Task: estimate the HSE06 (partly with r2SCAN force constants) + T-matrix result for the point defect Nb(In) in zinc-blende AsIn [F-43m, no. 216] (charge +1, 1 unpaired electron) (remark: not checked against measurements; the defect's scattering is probably a little low; a charged defect's resonance can depend on the cell's size; leaves out scattering by the defect's spin or reorientation; from a small supercell, whose images affect the defect strongly).
Answer: lowest phonon scattering resonance frequency (sharp or broad) from phase-shift analysis 2.5 THz